Computed values

Within HSE06, ZrO2 [P42/nmc] (+4.5% shear strain between [100] and [001]) is found to have a calculated band gap of 5.70 eV. As measured, unstrained ZrO2 (tetragonal, P42/nmc) has a band gap of 5.8 eV.

Within PBEsol+D3, CsRb2Na3Sb2 [R-3m] is found to have a calculated band gap of 0.36 eV.